DFT results

compound; symmetry; system; functional; density of states within about 0.4 eV of the Fermi energy [states/eV per atom]; spin polarization near the Fermi level [%]; cell spin magnetic moment [μB]; largest atomic spin magnetic moment [μB]
Sr3Fe2GaO9; P-3m1; Ni_{Fe} center, 1-in-6 replacement; GGA-PBEsol; 0.238; -12.99; 16.96; 2.426